{"formula": "the gas-phase ion-pair formation e⁻ + SiCl(OH)2 → Si(OH)2⁺ + Cl⁻ + e⁻", "xc": "CCSD(T)//ωB97X-D3(BJ)", "remark": "not checked against measurements", "thermochemical threshold energy at 0 K [eV]": 8.27}
{"formula": "surface-hydroxylated m-HfO2(-111), θ(terminal OH) = 2.3 nm⁻², θ(bridging OH) = 2.3 nm⁻²", "case": "etch step *Hf + *OH + HI(g) → *Hf-I + H2O(g) (HI turning OH into H2O), lateral cell area of 1.31 nm²", "xc": "r2SCAN+rVV10", "remark": "not checked against measurements", "adsorption energy before reaction (negative if bound) [eV]": -0.56, "reaction energy (from the separated reactants to the separated products) [eV]": -0.43, "reaction energy (from the separated reactants to the separated products, at the best site found) [eV]": -0.49, "reaction energy (from the separated reactants to the adsorbed products, before desorption) [eV]": -1.68, "desorption energy of the gaseous product [eV]": 1.25}
{"formula": "hydroxylated α-Al2O3(0001), with 15.3 bridging OH per nm²", "case": "reaction O-H* + O-SiH2I* → (O)2SiH2* + HI (later ligand exchange; following O-H* + SiH2I2 → O-SiH2I* + HI; the grafted Si is bonded to one O of the surface), 1.37 nm² cell", "xc": "RPBE//r2SCAN+rVV10", "remark": "r2SCAN+rVV10 missed its lab check on barriers; a lower path may exist; other bonds change too; the products lie above the transition state; the saddle covers only part of the step", "overall barrier (largest rise from any state to a later one, desorption included) [eV]": 0.66}
{"formula": "bare RuAl(110)", "case": "surface Ru atom (bonded to 6 Al and 4 Ru, and to C and Si of the adsorbate; 0.2 Å above the adsorbate-free surface's top heavy atom) beside reacted SiMe3Cl (split into C2H6Si (on Ru), CH3 (on Ru) and Cl (on Al and Ru)), coverage 1.00 per nm²", "xc": "r2SCAN on r2SCAN+rVV10 geometries", "remark": "other products may be lower", "Bader charge of Ru (ground state) [e]": -1.55, "Bader charge of Ru (with the core hole, counting its charge) [e]": -1.47}
{"formula": "the gas-phase reaction [La(NHMe)3]2 → 2 La(NHMe)3", "xc": "a collision-limit estimate on ωB97M-V//PBE0-D3(BJ)", "remark": "not checked against measurements", "log10 of an upper bound on the high-pressure rate constant in s⁻¹ (200 °C)": -4.2, "log10 of an upper bound on the high-pressure rate constant in s⁻¹ (300 °C)": -0.3, "log10 of an upper bound on the high-pressure rate constant in s⁻¹ (400 °C)": 2.5}
{"formula": "F-substituted Si(100)-(2×1):OH,H (1.7 F/nm² replacing OH, originally one OH and one H per dimer with every OH on the same side of the row)", "case": "recoil ejection of F from the surface, F coordinated to 1 Si of the surface, topmost atom 0.66 Å higher, F kicked straight out along the normal, lateral cell area 1.18 nm², 0 K", "xc": "DFT-r2SCAN", "remark": "this method missed its lab check on differences between elements' cohesive energies", "frozen-atom removal energy (to take neutral F far away with every atom frozen) [eV]": 5.79}
{"formula": "gas-phase electron-impact dissociative ionization RhS + e⁻ → S⁺ + Rh + 2e⁻", "xc": "ωB97M-V//ωB97X-D3(BJ)", "remark": "not checked against measurements; a ground state's spin is unsure; an atom's spin-orbit lowering may be too small", "thermochemical threshold energy at 0 K [eV]": 13.95}
{"formula": "bimolecular gas-phase exchange NbI5 + Al(CH3)3 → Nb(CH3)I4 + Al(CH3)2I", "xc": "PW6B95-D3(BJ)//ωB97X-D3(BJ)", "remark": "not checked against measurements", "reaction enthalpy at 298 K [kJ/mol]": -25.9}
{"formula": "CoH(PF3)4 adsorbed on Co(0001)", "xc": "RPBE//rev-vdW-DF2", "remark": "the same calculation in rev-vdW-DF2 missed its lab check", "adsorption energy (negative if bound) [eV]": 0.36, "formation energy (against Co(s), HF(g), PH3(g) and H2(g)) [eV]": -5.13}
{"formula": "bare W(110) slab", "case": "bis(cyclopentadienyl)dimethylhafnium adsorbed on a full inhibitor layer of bis(dimethylamino)dimethylsilane (bound by SiMe2(NMe2)2 → SiC4H12N* + C2H6N*; 1.3 per nm²), lateral cell area: 1.48 nm²", "xc": "transition-state theory on rev-vdW-DF2//r2SCAN+rVV10", "remark": "not checked against measurements; with estimated vibrations", "Arrhenius activation energy of molecular desorption (250 °C) [eV]": 0.52, "log10 of the rate constant of molecular desorption in s⁻¹ (150 °C)": 11.6, "log10 of the rate constant of molecular desorption in s⁻¹ (250 °C)": 12.8}
{"formula": "Σ27 (115)[1-10] symmetric tilt grain boundary in rock-salt TiC", "xc": "DFT-r2SCAN", "remark": "not checked against measurements", "work of separation to the crystal's plain, relaxed faces [J/m²]": 4.40, "work of cleaving the perfect crystal on the boundary's planes [J/m²]": 6.28}
{"formula": "gaseous TiCl2(OtBu)", "case": "name: (tert-butoxo)dichlorotitanium", "xc": "B2GP-PLYP-D3(BJ)//ωB97X-D3(BJ)", "remark": "not checked against measurements", "vertical ionization energy [eV]": 7.91, "adiabatic ionization energy [eV]": 7.64, "vertical electron affinity [eV]": 0.67, "adiabatic electron affinity [eV]": 1.19, "anion vertical detachment energy [eV]": 1.66}
{"formula": "InGaZnO4", "sg": "P2/m", "case": "Re on Ga's site, with its cations ordered, in its lowest form at each charge", "xc": "DFT-HSE06", "remark": "the supercell may bias an open shell's anisotropy; not checked against measurements", "lowest principal value of the elastic dipole (positive if it expands the crystal) (charge +2, Fermi level at the valence band top) [eV]": 5.3, "middle principal value of the elastic dipole (positive if it expands the crystal) (charge +2, Fermi level at the valence band top) [eV]": 8.6, "highest principal value of the elastic dipole (positive if it expands the crystal) (charge +2, Fermi level at the valence band top) [eV]": 16.3}
{"formula": "Mg-doped polar orthorhombic HfO2 (Pca2₁) with Mg on 3.12% of cation sites and charge-compensating vacancies on 1.56% of O sites", "case": "+1% biaxially strained (001) film, disorder represented by a single Hf31MgO63 SQS, concerted polarization flip via Pbcm as the oxygens pass between cations from one side of their plane to the other", "xc": "DFT-PBEsol", "remark": "the same calculation in r2SCAN+rVV10 missed its lab check; real films switch at far lower fields", "intrinsic coercive field from the path's steepest slope (forward) [MV/cm]": 17.4, "intrinsic coercive field from the path's steepest slope (backward) [MV/cm]": 17.4}
{"formula": "the gas-phase ion-pair formation e⁻ + SiMe(vinyl) → SiMe⁺ + C2H3⁻ + e⁻", "xc": "ωB97M-V//ωB97X-D3(BJ)", "remark": "not checked against measurements", "thermochemical threshold energy at 0 K [eV]": 9.79}
{"formula": "SiH3N(CH3)2(ads) → N(CH3)2(ads) + SiH3(ads) on TiSi(210) (Si termination, cell axes b < c < a)", "xc": "harmonic transition-state theory on optB88-vdW//rev-vdW-DF2", "remark": "the same calculation in rev-vdW-DF2 missed its lab check on barriers", "log10 of the forward rate constant in s⁻¹ (200 °C)": 7.7, "log10 of the forward rate constant in s⁻¹ (300 °C)": 8.6, "log10 of the forward rate constant in s⁻¹ (400 °C)": 9.3, "log10 of the backward rate constant in s⁻¹ (300 °C, per site at unit coverages)": 9.3, "log10 of the reaction probability per collision from the gas (300 °C)": 0.0}
{"formula": "V_O defect in the interface region of a-HfO2 on a-In2O3", "case": "0.6 angstroms inside the In2O3 (amorphous) from interface 1", "xc": "HISS", "remark": "one site in one model; the glass itself may hold the carrier; a lower structure may be missing; the same calculation in HSE06 missed its lab check", "transition level above valence band of amorphous In2O3 (+2/0) [eV]": 2.96}
{"formula": "amorphous In-Ga-Zn oxide (In:Ga:Zn = 5:1:6)", "case": "Zn atom (bonded to 4 O; 3.29 Å from the defect) at interstitial H (charge +1; as a hydroxyl; nearest metals Zn at 2.5 Å, Zn at 2.6 Å, In at 2.7 Å, In at 3.0 Å and Zn at 3.3 Å)", "xc": "LAK on r2SCAN geometries", "remark": "such values missed their lab check; a learned potential made the glass; the sign means little, as η is near 1", "quadrupole coupling C_Q of ⁶⁷Zn [MHz]": -26.7}
{"formula": "ordered Hf0.5Zr0.5O2", "sg": "Pc", "case": "Co(Hf) center, spin state with total moment 2 μB for defect charge +1 and 3 μB for defect charge 0, metastable form of the defect at charge 0", "xc": "DFT-HSE06", "remark": "the same atoms are lower as another defect; such values missed their lab check", "relaxation energy (charge +1, from the geometry of charge 0) [eV]": 1.20, "Huang Rhys factor (charge +1, from the geometry of charge 0)": 30, "effective phonon energy (charge +1, along the +1/0 configuration coordinate) [meV]": 34, "relaxation energy (charge 0, from the geometry of charge +1) [eV]": 1.28, "Huang Rhys factor (charge 0, from the geometry of charge +1)": 35, "effective phonon energy (charge 0, along the +1/0 configuration coordinate) [meV]": 31}
{"formula": "hafnon (HfO4Si)", "case": "Ti(Hf)-H(i) complex, charge +1, C1 symmetry, local vibrational mode: the 2nd highest of 4, a bend or wag of H across its bond to O", "xc": "DFT-r2SCAN", "remark": "may lie within the host's longitudinal optical band", "harmonic wavenumber [cm-1]": 1166}
{"formula": "vapor-phase elimination of atomic F from AlFCl2 to give AlCl2", "xc": "ωB97M-V//ωB97X-D3(BJ)", "remark": "not checked against measurements", "bond dissociation energy at 0 K [eV]": 6.62}
{"formula": "gas-phase reaction AlHMe2 + HF → AlHMeF + CH4", "xc": "ωB97M-V//PBE0-D3(BJ)", "remark": "not checked against measurements; the reactants first form a complex; the barrier from the reactants' complex may be much higher", "activation enthalpy at 298 K (one step, from separated reactants) [kJ/mol]": -26.3, "Gibbs energy of activation at 298 K and 1 bar (one step, from separated reactants) [kJ/mol]": 15, "Gibbs energy of activation at 500 K and 1 bar (one step, from separated reactants) [kJ/mol]": 44, "Gibbs energy of activation at 700 K and 1 bar (one step, from separated reactants) [kJ/mol]": 72}
{"formula": "normal-density amorphous SiO2 generated by bond switching", "case": "one Kr atom, diffusion bottleneck of a single cell, in an Si7O7 ring, centered 2.27 Å from the closest atom of the guest-free glass, closest contact d(Kr–O) = 2.65 Å", "xc": "r2SCAN+rVV10", "remark": "the glass is a bond-switching model", "length of the hop over the barrier [Å]": 5.3, "largest net move of an atom of the glass in the hop over the barrier [Å]": 0.4, "barrier of that single hop from its shallower side (at coarser settings) [eV]": 1.04, "barrier of that single hop from its deeper side (at coarser settings) [eV]": 1.66}
{"formula": "the reaction RuI2* → RuI* + I* on Ru(0001)", "xc": "r2SCAN+rVV10//rev-vdW-DF2", "remark": "this method puts whole depositions too far uphill; a pose with a barely broken bond is lower", "reaction energy (each species adsorbed separately) [eV]": -0.05}